* K2CaCeTe4 in P2/m: r²SCAN+rVV10 mean Bader basin volume (K) 22.5 Å³, mean Bader basin volume (Ca) 14.9 Å³, mean Bader basin volume (Ce) 21.5 Å³, mean Bader basin volume (Te) 52.1 Å³
* Ca8In2Al in Immm: DFT (r2SCAN) mean Bader basin volume (Ca) 18.9 Å³, mean Bader basin volume (In) 68.8 Å³, mean Bader basin volume (Al) 69.5 Å³
* YTiSbO6 in P312: DFT (r2SCAN) mean Bader basin volume (Y) 12.9 Å³, mean Bader basin volume (Ti) 6.8 Å³, mean Bader basin volume (Sb) 8.8 Å³, mean Bader basin volume (O) 14.0 Å³
* Ta3Pd3Te14 in P21/m: r²SCAN+rVV10 mean Bader basin volume (Pd) 18.1 Å³, mean Bader basin volume (Ta) 14.9 Å³, mean Bader basin volume (Te) 32.0 Å³